Cd<sub>3</sub>BeTe<sub>4</sub> (I-42m), V<sub>Be</sub>, in the growth environment that most promotes this defect by r²SCAN+rVV10 with HSE06 band edges => formation energy with Fermi level at valence band top (charge +2) 1.68 eV, formation energy with Fermi level at valence band top (charge 0) 1.68 eV, formation energy with Fermi level at valence band top (charge -1) 2.06 eV, formation energy with Fermi level at valence band top (charge -2) 2.61 eV
Cd4Te3Se (Pmm2), Te on Se's site, in the growth that favours it most by r²SCAN+rVV10 with HSE06 band edges => formation energy with Fermi level at valence band top (charge 0) -0.06 eV